- ZrMoO<sub>5</sub> [C2/c]: DFT-r2SCAN bulk over shear modulus 1.28, longitudinal sound speed 4.43 km/s, transverse sound speed 2.74 km/s, mean sound speed 3.02 km/s, Debye temperature 353 K, minimum lattice thermal conductivity 0.85 W/(m K)
- Ag5Zn4Al [P4/mmm]: DFT-r2SCAN (remark: metallic, and in good metals electrons carry most of the heat) bulk over shear modulus 4.28, longitudinal sound speed 4.03 km/s, transverse sound speed 1.70 km/s, mean sound speed 1.92 km/s, Debye temperature 229 K, minimum lattice thermal conductivity 0.66 W/(m K)
- Y<sub>8</sub>Ag<sub>2</sub>Ga [C2/m]: DFT-r2SCAN (remark: metallic, and in good metals electrons carry most of the heat) bulk over shear modulus 2.06, longitudinal sound speed 4.04 km/s, transverse sound speed 2.19 km/s, mean sound speed 2.45 km/s, Debye temperature 240 K, minimum lattice thermal conductivity 0.51 W/(m K)
- HfZrNi<sub>4</sub>Ga<sub>2</sub> [P-6m2]: DFT-r2SCAN (remark: metallic, and in good metals electrons carry most of the heat) bulk over shear modulus 2.31, longitudinal sound speed 5.34 km/s, transverse sound speed 2.80 km/s, mean sound speed 3.13 km/s, Debye temperature 384 K, minimum lattice thermal conductivity 1.0 W/(m K)
- PdPtAg<sub>2</sub> [P6<sub>3</sub>/mmc]: DFT-r2SCAN (remark: metallic, and in good metals electrons carry most of the heat) bulk over shear modulus 3.04, longitudinal sound speed 4.17 km/s, transverse sound speed 1.99 km/s, mean sound speed 2.24 km/s, Debye temperature 265 K, minimum lattice thermal conductivity 0.71 W/(m K)
- ordered LaTe<sub>0.2</sub>S<sub>0.8</sub> [Immm]: r²SCAN+rVV10 (remark: metallic, and in good metals electrons carry most of the heat) bulk over shear modulus 2.08, longitudinal sound speed 4.72 km/s, transverse sound speed 2.55 km/s, mean sound speed 2.85 km/s, Debye temperature 283 K, minimum lattice thermal conductivity 0.61 W/(m K)
- Mn6N [C2/m]: DFT-r2SCAN (remark: metallic, and in good metals electrons carry most of the heat) bulk over shear modulus 1.25, longitudinal sound speed 5.35 km/s, transverse sound speed 3.33 km/s, mean sound speed 3.67 km/s, Debye temperature 463 K, minimum lattice thermal conductivity 1.2 W/(m K)
- Nb<sub>6</sub>MnAs<sub>2</sub> [P-62m]: DFT-r2SCAN (remark: metallic, and in good metals electrons carry most of the heat) bulk over shear modulus 2.16, longitudinal sound speed 5.90 km/s, transverse sound speed 3.16 km/s, mean sound speed 3.52 km/s, Debye temperature 411 K, minimum lattice thermal conductivity 1.0 W/(m K)